Calculated properties

ZnAlPSe (Pca21), temperature: 900, bands: hse06, carriers: holes, doping: 19 by phonons at Γ and the response to a field (r2SCAN+rVV10) -> static permittivity, as AMSET was given it 9.4, polar phonon's effective energy 40 meV
cubic ScPt<sub>6</sub>Sn (Fm-3m) by DFT-r2SCAN -> bulk modulus 221 GPa